DFT results

orthorhombic strontium aluminate (space group Ama2, no. 40) by r2SCAN => gap slope with pressure 39.3 meV/GPa, theoretical gap slope with log volume -3.55 eV, theoretical least direct gap slope with log volume -3.55 eV, hydrostatic bulk modulus 90.4 GPa
rhombohedral Er1 Na1 S2 (space group R-3m, no. 166) by r2SCAN (remark: 4f levels left out) => gap slope with pressure -45.8 meV/GPa, theoretical gap slope with log volume 2.30 eV, theoretical least direct gap slope with log volume 1.57 eV, hydrostatic bulk modulus 50.2 GPa
n = 3 Ruddlesden–Popper Sr4Ti3O10 by r2SCAN => gap slope with pressure 11.1 meV/GPa, theoretical gap slope with log volume -1.81 eV, theoretical least direct gap slope with log volume -1.35 eV, hydrostatic bulk modulus 163 GPa
MgNiP2O7 (space group P21/c) by r2SCAN+U => gap slope with pressure 46.7 meV/GPa, theoretical gap slope with log volume -5.83 eV, theoretical least direct gap slope with log volume -5.72 eV, log moment slope with log volume 0.00, hydrostatic bulk modulus 125 GPa
tetragonal Cl4 K1 V1 (space group I-4, no. 82) by r2SCAN+U+rVV10 => gap slope with pressure 10.1 meV/GPa, theoretical gap slope with log volume -0.10 eV, log moment slope with log volume 0.01, hydrostatic bulk modulus 9.6 GPa
RbGeIO6 (space group P312) by r2SCAN => gap slope with pressure 64.3 meV/GPa, theoretical gap slope with log volume -3.21 eV, theoretical least direct gap slope with log volume -3.20 eV, hydrostatic bulk modulus 49.9 GPa
orthorhombic sodium pentafluorotellurate(IV) (space group Pnma, no. 62) by r2SCAN => gap slope with pressure -38.8 meV/GPa, theoretical gap slope with log volume 0.89 eV, theoretical least direct gap slope with log volume 0.89 eV, hydrostatic bulk modulus 23.0 GPa
monoclinic Cl2 Cu2 O6 Pb1 Te2 (space group P21, no. 4) by r2SCAN => gap slope with pressure -43.8 meV/GPa, theoretical gap slope with log volume 2.04 eV, theoretical least direct gap slope with log volume 1.61 eV, log moment slope with log volume 0.11, hydrostatic bulk modulus 46.5 GPa